{"compound": "CH3 on Cl-precovered Mo(110) (5.3 Cl/nm²)", "system": "slab area 1.12 × 10⁻¹⁴ cm² per cell", "method": "optB88-vdW//rev-vdW-DF2", "remark": "the same calculation in rev-vdW-DF2 missed its lab check on clean surfaces; the layer rearranges into a higher form than its reference, and a lower one may exist", "adsorption energy (negative values indicate binding) [eV]": -1.99, "change in adsorbate binding energy from the clean surface (positive = weakened, negative = strengthened) [eV]": 0.58}
{"compound": "Si2H6 on Me-amd-precovered Ru(10-15) (2.4 Me-amd/nm²)", "system": "1.69 nm² cell, Me-amd: N,N'-dimethylacetamidinate", "method": "optB88-vdW//rev-vdW-DF2", "remark": "the same calculation in rev-vdW-DF2 missed its lab check on clean surfaces; an adsorbate has partly split; an adsorbed state may be short-lived; it may split as it lands", "adsorption energy (negative values indicate binding) [eV]": -3.51}
{"compound": "atomic Br adsorbate on Si-terminated tetragonal WSi2(112) with a preadsorbed Br density of 6.4 per nm²", "system": "slab area 1.24 × 10⁻¹⁴ cm² per cell", "method": "optB88-vdW//rev-vdW-DF2", "remark": "the same calculation in rev-vdW-DF2 missed its lab check on clean surfaces; the surface itself rearranges; the layer rearranges into a higher form than its reference, and a lower one may exist; the layer has a lower arrangement that the search missed", "adsorption energy (negative values indicate binding) [eV]": -2.70, "change in adsorbate binding energy from the clean surface (positive = weakened, negative = strengthened) [eV]": 0.58}
{"compound": "MoCl5 adsorbed on the N(CH3)2-precovered Si-terminated Mo3Si(110) surface (3.0 N(CH3)2/nm²)", "system": "slab area 1.35 × 10⁻¹⁴ cm² per cell", "method": "RPBE//rev-vdW-DF2", "remark": "the same calculation in rev-vdW-DF2 missed its lab check on clean surfaces; the layer rearranges into a higher form than its reference, and a lower one may exist", "adsorption energy (negative values indicate binding) [eV]": -0.58}
{"compound": "Si-terminated PtSi(011) (axes b < a < c) precovered with 5.7 F per nm² with one more adsorbed F atom", "system": "slab area 1.58 × 10⁻¹⁴ cm² per cell", "method": "optB88-vdW//rev-vdW-DF2", "remark": "the same calculation in rev-vdW-DF2 missed its lab check on clean surfaces; the surface itself rearranges; the layer rearranges into a lower form than its reference", "adsorption energy (negative values indicate binding) [eV]": -4.72, "change in adsorbate binding energy from the clean surface (positive = weakened, negative = strengthened) [eV]": 0.94}
{"compound": "HBr on anatase TiO2(001) after fluorination, bearing 4.7 terminal F per square nanometre", "system": "associative (non-dissociative) adsorption at 0.78 nm⁻²", "method": "r2SCAN+rVV10", "remark": "not checked against measurements; the real surface's reconstruction is left out", "E_ads (negative for stable adsorption) [eV]": -0.46}
{"compound": "Si2Cl6 adsorbed on Si-terminated tetragonal MoSi2(112) precovered with 12.1 F per nm²", "system": "1.24 nm² cell", "method": "r2SCAN+rVV10//rev-vdW-DF2", "remark": "the same calculation in rev-vdW-DF2 missed its lab check on clean surfaces; the surface itself rearranges; may include a further rebuilding of the surface", "adsorption energy (negative values indicate binding) [eV]": -0.72, "change in adsorbate binding energy from the clean surface (positive = weakened, negative = strengthened) [eV]": -0.12}
{"compound": "atomic Cl adsorbed on Ru/Si-terminated CsCl-type RuSi(110) precovered with 3.1 Cl per nm²", "system": "slab area 0.97 × 10⁻¹⁴ cm² per cell", "method": "optB88-vdW//rev-vdW-DF2", "remark": "the same calculation in rev-vdW-DF2 missed its lab check on clean surfaces", "adsorption energy (negative values indicate binding) [eV]": -3.12, "change in adsorbate binding energy from the clean surface (positive = weakened, negative = strengthened) [eV]": -0.14}